crystal & system & method & remark & initial-state Si 2p binding-energy shift caused by the defect (one atom 2.9 Å from the defect's centre) [eV] & initial-state Si 2p binding-energy shift caused by the defect (mean over 2 atoms 3.0 Å from the defect's centre) [eV] & initial-state O 1s binding-energy shift caused by the defect (one atom 3.1 Å from the defect's centre) [eV] & initial-state O 1s binding-energy shift caused by the defect (one atom 3.2 Å from the defect's centre, the 3rd highest in value of 3 sorts there) [eV] & initial-state O 1s binding-energy shift caused by the defect (one atom 3.2 Å from the defect's centre, the 2nd highest in value of 3 sorts there) [eV] & initial-state O 1s binding-energy shift caused by the defect (one atom 3.2 Å from the defect's centre, the highest in value of 3 sorts there) [eV] \\
\hline
SiO2/Si(001) under 1.5% biaxial compressive strain & interstitial H (charge -1; 5.1 Å into the amorphous SiO2 from the interface; nearest its centre are H at 0.0 Å, Si at 1.5 Å and O at 2.3 Å) in a stack & PBEsol on HSE06 geometries & atoms' shifts narrowly missed their lab check; one small model of the interface & -0.69 & -1.17 & -0.67 & -2.05 & -0.83 & -0.73 \\